First-principles data

r2SCAN + SOC run on hafnium chromium boride Hf2CrB6 (No. 191) finished: anisotropy constant K = -0.35 MJ/m³, E_MAE = -0.19 meV per magnetic atom, spin magnetisation = 0.31 T
r2SCAN meta-GGA run on Ge2P2S6 (P21/c) finished: mean Bader effective charge Q_B of Ge = 0.94 e, mean Bader effective charge Q_B of P = 1.26 e, mean Bader effective charge Q_B of S = -0.73 e